DFT results

amorphous Al79La16Ti5 oxide; r2SCAN+rVV10 (remark: a learned potential made the glass); cv (harmonic, 500 K): 0.763 J g⁻¹ K⁻¹; cv (harmonic, 600 K): 0.799 J g⁻¹ K⁻¹
amorphous iron-hafnium-boron (59 at.% Fe, 9 at.% Hf and 32 at.% B); r²SCAN (remark: a learned potential made the glass); cv (harmonic, 500 K): 0.439 J g⁻¹ K⁻¹; cv (harmonic, 600 K): 0.449 J g⁻¹ K⁻¹
melt-quenched amorphous Si33Ca3.1B2.3O40.1N21.6; r2SCAN+rVV10 (remark: a learned potential made the glass); cv (harmonic, 100 K): 0.229 J g⁻¹ K⁻¹; cv (harmonic, 150 K): 0.380 J g⁻¹ K⁻¹; cv (harmonic, 200 K): 0.511 J g⁻¹ K⁻¹; cv (harmonic, 250 K): 0.624 J g⁻¹ K⁻¹; cv (harmonic, 300 K): 0.720 J g⁻¹ K⁻¹; cv (harmonic, 400 K): 0.865 J g⁻¹ K⁻¹
amorphous Si78Zr22 oxide; r2SCAN+rVV10 (remark: a learned potential made the glass); cv (harmonic, 500 K): 0.813 J g⁻¹ K⁻¹; cv (harmonic, 600 K): 0.862 J g⁻¹ K⁻¹
amorphous Ti40La34Al26 oxide; r2SCAN+rVV10 (remark: a learned potential made the glass); cv (harmonic, 500 K): 0.590 J g⁻¹ K⁻¹; cv (harmonic, 600 K): 0.612 J g⁻¹ K⁻¹
amorphous cobalt-iron-tantalum-boron (46 at.% Co, 29 at.% Fe, 5 at.% Ta and 20 at.% B); r²SCAN (remark: a learned potential made the glass); cv (harmonic, 500 K): 0.433 J g⁻¹ K⁻¹; cv (harmonic, 600 K): 0.440 J g⁻¹ K⁻¹
melt-quenched amorphous Si-P-Al-O (cation ratio Si:P:Al = 67:23:10); r2SCAN+rVV10 (remark: a learned potential made the glass; the cells have voids); cv (harmonic, 100 K): 0.266 J g⁻¹ K⁻¹; cv (harmonic, 150 K): 0.414 J g⁻¹ K⁻¹; cv (harmonic, 200 K): 0.540 J g⁻¹ K⁻¹; cv (harmonic, 250 K): 0.645 J g⁻¹ K⁻¹; cv (harmonic, 300 K): 0.734 J g⁻¹ K⁻¹; cv (harmonic, 400 K): 0.871 J g⁻¹ K⁻¹
amorphous Hf80Si20 oxynitride with 48% N; r2SCAN+rVV10 (remark: a learned potential made the glass); cv (harmonic, 100 K): 0.114 J g⁻¹ K⁻¹; cv (harmonic, 150 K): 0.167 J g⁻¹ K⁻¹; cv (harmonic, 200 K): 0.210 J g⁻¹ K⁻¹; cv (harmonic, 250 K): 0.245 J g⁻¹ K⁻¹; cv (harmonic, 300 K): 0.271 J g⁻¹ K⁻¹; cv (harmonic, 400 K): 0.307 J g⁻¹ K⁻¹